compound  functional  result
O adlayer on a monolayer Tc film on Pt(111) under an imposed strain of +2.4%  HSE06 (VASP)  adsorption energy of oxygen at a coverage of 1/4 ML -4.16 eV; differential O adsorption energy from 1/4 to 1/2 ML -3.38 eV; adsorption energy of oxygen on increasing the coverage from 1/2 to 1 ML -2.92 eV; ΔWF at 1/4 ML coverage -0.34 eV
Σ11(113) Rh grain boundary with H segregated to interstitial site 1  LDA (CP2K, on a learned potential's structure)  specific resistance 0.2471 fΩ m²
silicon contacted by amorphous Ti₀.₅₀Si₀.₅₀ (sample 9) with As in place of Si at site 4 of plane 4 (4 neighboring Si atoms)  r2SCAN (VASP, relaxed)  E_seg relative to the bulk -0.0448 eV; Φ_Bn shift -0.323 eV; dopant-induced volume change 4.44 Å³
Σ11(113) CSL boundary in Cu with C occupying interstice 1 in a 2-fold enlarged cell  LDA (Quantum ESPRESSO, on a learned potential's structure, mesh ang: 48)  segregation energy per defect -0.922 eV; grain boundary formation energy -0.337 J/m^2
P hopping along Si³⁺-O-Ge(for Si⁴⁺) at a rough Si(001)/SiO2 interface (across 28: Si-O-Si 163°) with charge +1  PET-MAD (a learned potential)  formation energy E_f with respect to the atom in crystalline silicon and a host of the same charge 4.02 eV; hop reaction energy (E_FS − E_IS) -0.414 eV
(112̄1) GB in Ru with C inserted in interstice 1  PET-MAD (a learned potential, grain ang: 18, relaxed ang: 13)  segregation energy per defect -0.26 eV; excess volume per unit grain boundary area 0.308 angstrom
(SiH₂)_O→Si⁴⁺→(NH)_O hop of Si at the Si(001)–SiO₂ interface (model A, around no. 19, θ(Si–O–Si) = 144°, 155°)  PET-MAD (a learned potential)  formation energy referenced to the atom in crystalline Si 3.39 eV; hop reaction energy (E_FS − E_IS) 0.0968 eV
amorphous Ti₀.₅₀(Si,Ge)0.50 contact on Si₀.₅Ge₀.₅ (sample 21) with S in place of the plane-1 Si atom at site 4 (adjacent to 3 Ti, 1 Ge and 2 Si)  r2SCAN (VASP, relaxed)  E_seg relative to the bulk -2.08 eV; Φ_Bn shift -0.0217 eV; dopant-induced volume change -1.93 Å³
Si migration along Si³⁺–O–Si⁴⁺ at the Si(110)/SiO₂ interface under -3.0% strain (model A, crossing 1, Si–O–Si angle 125°)  PET-MAD (a learned potential)  formation energy referenced to the atom in crystalline Si 2.88 eV; hop reaction energy (E_FS − E_IS) 0.455 eV
oxygen adsorbed on Ta(110)  the mean of r2SCAN and BEEF-vdW  adsorption energy of oxygen at a coverage of 1/4 ML -5.02 eV; differential O adsorption energy from 1/4 to 1/2 ML -4.86 eV; adsorption energy of oxygen on increasing the coverage from 1/2 to 1 ML -4.05 eV; perpendicular stretch frequency ν_⊥ of O adatoms at 1/4 ML 477 cm-1; layer inversion energy for the two outermost layers under adsorbed oxygen 0.00 eV atom⁻¹
silicon contacted by amorphous Ti₀.₅₀Si₀.₅₀ (sample 13) with B in place of Si at site 1 of plane 5 (4 neighboring Si atoms)  HSE06+SOC  E_seg relative to the bulk -0.606 eV; Φ_Bn shift 1.05 eV
Σ = 17 (223) CSL boundary in copper whose large-volume site is occupied by a substitutional sulfur impurity  DFT-r2SCAN  segregation energy per defect -0.274 eV; grain boundary formation energy 0.554 J/m^2; excess volume per unit grain boundary area 0.782 angstrom; specific resistance 0.5101 fΩ m²
Σ5(210) boundary in rhodium containing a roomy-site vacancy and phosphorus in interstice 1  PET-MAD (a learned potential)  segregation energy per defect -1.53 eV; excess volume per unit grain boundary area 1.62 angstrom
atomic oxygen on a Zr monolayer on Sc/Zr(0001)  r2SCAN (VASP, free layers: 2, k points: 12, layers: 4)  adsorption energy of oxygen at a coverage of 1/4 ML -6.32 eV; differential O adsorption energy from 1/4 to 1/2 ML -5.94 eV; adsorption energy of oxygen on increasing the coverage from 1/2 to 1 ML -5.30 eV; ΔWF at 1/4 ML coverage -0.19 eV; perpendicular stretch frequency ν_⊥ of O adatoms at 1/4 ML 416 cm-1
a Σ17(410) grain boundary in Cu, second form  DFT-r2SCAN  grain boundary formation energy 1.22 J/m^2; excess volume per unit grain boundary area 0.297 angstrom
oxygen on a monolayer of Li on Mg(0001) at -1% strain  PET-MAD (a learned potential)  adsorption energy of oxygen at a coverage of 1/4 ML -5.72 eV; differential O adsorption energy from 1/4 to 1/2 ML -6.16 eV; adsorption energy of oxygen on increasing the coverage from 1/2 to 1 ML -6.58 eV; perpendicular stretch frequency ν_⊥ of O adatoms at 1/4 ML 259 cm-1
B hopping along Se(for O)-Si⁴⁺-O at a Si(111)/SiO2 interface, model D (around 27: Si-O-Si 148° and 131°)  PET-MAD (a learned potential)  formation energy referenced to the atom in crystalline Si 2.17 eV; hop reaction energy (E_FS − E_IS) -0.183 eV
atomic oxygen on a Ta monolayer on Nb/Ta(110)  the mean of r2SCAN and BEEF-vdW  adsorption energy of oxygen at a coverage of 1/4 ML -5.05 eV; ΔWF at 1/4 ML coverage -0.32 eV; layer inversion energy for the two outermost layers under adsorbed oxygen -0.12 eV atom⁻¹
insertion Al(CH₃) + H₃Si–SnH₃ → H₃Si–Al(CH₃)–SnH₃  OrbMol (a learned potential, on PBE0 structures)  insertion barrier height 79.43 kJ mol⁻¹; reaction energy ΔE -60.82 kJ mol⁻¹; singlet–triplet gap of the inserting species 135.27 kJ mol⁻¹
S-doped Ru (101̄5) GB (substitutional, loose site)  LDA (CP2K, on a learned potential's structure)  specific resistance 0.7287 fΩ m²
O migrating along the Si⁰–Si³⁺–O path at the Si(111)/SiO₂ interface (model E, entry 33, Si–Si = 2.43 Å, Si–O–Si = 131°)  DFT-HSE06  formation energy referenced to the atom in crystalline Si -2.01 eV; hop reaction energy (E_FS − E_IS) 6.56 eV; diffusion barrier 7.20 eV
Ga substituting for Si on the film side of the a-Ti₀.₅₀(Si,Ge)0.50/Si₀.₅Ge₀.₅ contact (site 9, coordinated to 3 Ti, 3 Ge and 1 Si, sample 7)  PET-MAD (a learned potential, unrelaxed)  E_seg relative to the bulk 0.00497 eV
oxygen on Ru(0001), after 3 L of O2 at 400 K  kinetic Monte Carlo on the mean of r2SCAN and BEEF-vdW  coverage of adsorbed oxygen 0.26 ML
Al for Ge in the film (site 17, with 5 Ti, 1 Ge and 3 Si as neighbours) at a contact of amorphous Ti0.50(Si,Ge)0.50 on Si0.5Ge0.5, wide sample 3  DFT-r2SCAN  dopant-induced volume change 0.862 Å³; residual energy after dopant removal 0.00091 eV; magnitude of the irreversible volume change left after dopant removal 0.11 Å³